Calculations on scandium oxide (ScO2) in C2/m, monoclinic with r2SCAN0 yield a calculated VBM–CBM gap of 6.35 eV.

Calculations on tetragonal copper nitroprusside (FeCuC5N6O) (-2.4% (001) biaxial strain) with PBEsol+U yield a largest on-site spin moment of 0.719 Bohr magnetons.

Calculations on L10 MnPd in P4/mmm (-2.25% uniaxial strain along [110], other dimensions held) with r2SCAN yield a magnetic moment per atom of 0.00 Bohr magnetons per atom.

With MACE-MPA-0 (machine-learned potential), we obtain for yttrium scandium oxide (YScO4) in Cm, monoclinic (+1% (010) biaxial strain) an atomic volume of 12.2 A^3/atom.